Calculated properties

Formula	System	Theory	Result
aqueous [MoO(NO3)(OH)2(H2O)2]	distorted octahedral, doublet, ligand bound by 1 O; ligand, in any protonation state: nitrate	B3LYP-D4/C-PCM with no outer waters	largest harmonic wavenumber 3821 cm^-1
fourth first-order saddle point for rupture of the Si-N bond of the SiF3-NHCH3 cluster (a model of SiCN) by HF2⁻ in aqueous solution	3 further explicit waters, etchant at 1 mol/L, associative path; at this point: Si-N breaks	B3LYP-D4/C-PCM	distance between the central Si and the leaving N 2.925 Å; magnitude of the imaginary vibrational frequency 101 cm^-1